Q: What does PET-MAD-S 1.6+D3(BJ) (machine-learned potential) give for HgPbTe2 in P3m1, trigonal?
A: The formation energy is -0.21 eV per atom.

Task: estimate the PET-OMat-S (machine-learned potential) result for MnZnTe2 in R3m (remark: not the ground state).
Answer: formation energy -0.29 eV per atom